Computed values

| crystal | symmetry | system | theory | remark | HSE06 hafnium donor ionization energy [eV] | deepest defect energy level above the VBM or below the CBM, whichever is closer (DFT-HSE06) [eV] |
|---|---|---|---|---|---|---|
| silver magnesium gallium telluride (AgMg3GaTe5) | C222_1 | point defect Hf_{Ga} | the study of a defect in HSE06 (with r2SCAN+rVV10's lattice and size correction) | - | 0.44 | 0.44 |
| AlGaN4SiZn | Pc | point defect Hf_{Al} | a hydrogen-like model (on r2SCAN's band mass) | a hydrogen-like estimate | 0.05 | 0.05 |